Computed values

Q: What does PBE give for the (10-10) AlN surface (10.8 Å slab)?
A: The computed smallest direct gap is 2.708 eV.
In the lab, bulk AlN (adamantine, P63mc) shows a band gap of 6.2 eV (300 K).

Task: estimate the PBEsol result for the (11-20) Na3I2Br surface (P-6m2) (8.6 Å slab).
Answer: computed smallest direct gap 3.621 eV

Q: What does LDA give for the (11-20) surface of LiGaSe2 (R3m) (6.1 Å film)?
A: The computed smallest direct gap is 1.312 eV.
In the lab, bulk LiGaSe2 (Pna21) shows a band gap of 3.57 eV.

Q: What does r²SCAN+rVV10 give for GeSb2Te4 (R3m)?
A: The computed smallest direct gap is 0.265 eV.

Q: What does HSE06+D3(BJ) give for the (010) GaIn2As2Sb surface (Imm2) (19.3 Å slab)?
A: The computed smallest direct gap is 0.957 eV.

Q: What does PBE+D3 give for CdHgZn2S4 (Cm)?
A: The computed smallest direct gap is 0.943 eV.

Q: What does HSE06@PBE give for the (11-20) GaInO3 surface (R3c) (10.5 Å slab)?
A: The computed smallest direct gap is 2.993 eV.
When bulk GaInO3 (β-Ga2O3 type, C2/m) is measured, the band gap is 3.3 eV (approximate).

Q: What does PBE give for ordered PbSe0.8Te0.2 (C2/m)?
A: The computed smallest direct gap is 0.350 eV.

Task: estimate the HSE06@PBE result for the (010) ordered Ge0.5Si0.5O2 surface (Cmmm) (15.3 Å slab).
Answer: computed smallest direct gap 4.067 eV

Q: What does HSE06 give for Al2BAs3 (P3m1)?
A: The computed smallest direct gap is 1.025 eV.

Q: What does GLLB-SC give for the (0001) β-Ge3N4 surface (P63/m) (4.6 Å slab)?
A: The computed smallest direct gap is 1.662 eV.

Task: estimate the revPBE result for a two-dimensional crystal of O1-NiO2 (P-3m1) (number of layers: 1).
Answer: computed smallest direct gap 1.432 eV

Task: estimate the HSE06@PBE result for the (111) K2S surface (Fm-3m) (12.5 Å slab).
Answer: computed smallest direct gap 3.200 eV

Q: What does HSE06+D3(BJ) give for the (11-20) ordered InP0.5Sb0.5 surface (P3m1) (17.8 Å slab)?
A: The computed smallest direct gap is 0.656 eV.

Task: estimate the HSE06 result for Sb4SSe2Te3 (Cm).
Answer: computed smallest direct gap 0.359 eV

Q: What does HSE06@PBE give for HgPSe3 (C2/c)?
A: The computed smallest direct gap is 1.899 eV.